Calculated properties

Q: What does r2SCAN+rVV10 give for RbAlTi2O6 in C2/m?
A: The volume per atom is 13 Å^3/atom.

Q: What does GGA-PBE give for Ca2CrNbO6 in P21/c?
A: The volume per atom is 12 Å^3/atom.

Task: estimate the HSE06 result for Ba2ZrTiO6 in Fm-3m.
Answer: volume per atom 14 Å^3/atom

Q: What does r²SCAN give for UB in C2/m?
A: The volume per atom is 13 Å^3/atom.